{"compound": "cubic SrSnO3", "space_group": "Pm-3m", "method": "r²SCAN", "average electron effective mass [m_e]": 0.23}
{"compound": "Sr2HfTiO6", "space_group": "#83", "system": "(001) plane strained biaxially by +1.5%", "method": "GGA-PBE", "average electron effective mass [m_e]": 0.72}
{"compound": "Li4TaBiNb2O12", "space_group": "R3", "system": "+1.5% uniaxial strain along [0001]", "method": "rev-vdW-DF2", "average electron effective mass [m_e]": 2.32}
{"compound": "Sn2WSiO8", "space_group": "#160", "system": "2 GPa", "method": "WC", "average electron effective mass [m_e]": 0.57}
{"compound": "Pb3HfTi2O9", "space_group": "#65", "method": "GGA-PBE", "remark": "doubtful", "average electron effective mass [m_e]": 0.77}
{"compound": "cubic perovskite rubidium lead iodide", "method": "RPBE", "average electron effective mass [m_e]": 0.20}
{"compound": "Na5SrCaP3", "space_group": "#119", "method": "GGA-PBE", "average electron effective mass [m_e]": 0.16}
{"compound": "SrCaSn2O6", "space_group": "#225", "system": "5 GPa", "method": "PBE+D3", "average electron effective mass [m_e]": 0.18}
{"compound": "HfZrTi2S8", "space_group": "#6", "system": "(001) plane strained biaxially by -3.6%", "method": "GGA-PBEsol", "remark": "doubtful: the gap is so narrow that the bands may be inverted", "average electron effective mass [m_e]": 1.96}
{"compound": "W3MoSe8", "space_group": "#44", "method": "PBE+D3(BJ)", "remark": "doubtful", "average electron effective mass [m_e]": 0.49}
{"compound": "LaScTa2Se8", "space_group": "#8", "method": "r²SCAN", "remark": "doubtful", "average electron effective mass [m_e]": 0.63}
{"compound": "CdZn3Te4", "space_group": "#156", "method": "GGA-PBE", "average electron effective mass [m_e]": 0.07}
{"compound": "SnSi4C5", "space_group": "#119", "system": "+2.25% shear deformation between [110] and [001]", "method": "GGA-PBE", "average electron effective mass [m_e]": 0.30}
{"compound": "HfTi3O8", "space_group": "#25", "method": "GGA-PBE", "remark": "doubtful", "average electron effective mass [m_e]": 8.75}
{"compound": "SnGeSSe", "space_group": "#6", "system": "(001) plane strained biaxially by +3%", "method": "rVV10", "average electron effective mass [m_e]": 0.29}
{"compound": "MoSSe", "system": "sheet", "method": "GGA-PBE", "average electron effective mass [m_e]": 0.52}
{"compound": "WZ gallium arsenide", "method": "GGA-PBEsol", "average electron effective mass [m_e]": 0.03, "expt.": "GaAs (phase not stated): electron mass = 0.067 m_e (Γ minimum)"}
{"compound": "CaSnF6", "space_group": "#148", "system": "in the CdSnF6 lattice", "method": "GGA-PBE", "average electron effective mass [m_e]": 0.79}
{"compound": "Li4Hf2SiGeO10", "space_group": "#115", "method": "GGA-PBEsol", "average electron effective mass [m_e]": 0.62}
{"compound": "NaScTi2O6", "space_group": "I-42m", "method": "BLYP", "average electron effective mass [m_e]": 1.27}
{"compound": "Na2TaNbO6", "space_group": "#148", "system": "uniaxially strained by -2% along [0001]", "method": "GGA-PBE", "remark": "doubtful", "average electron effective mass [m_e]": 0.49}
{"compound": "TiF2Cl2", "space_group": "#65", "method": "r²SCAN", "remark": "doubtful", "average electron effective mass [m_e]": 1.49}
{"compound": "Cd6ZnSeTe6", "space_group": "#8", "method": "GGA-PBE", "average electron effective mass [m_e]": 0.05}
{"compound": "Si2GeO6", "space_group": "#5", "system": "+1.5% strain along the [100] axis, no transverse cell relaxation", "method": "GGA-PBE", "average electron effective mass [m_e]": 0.55}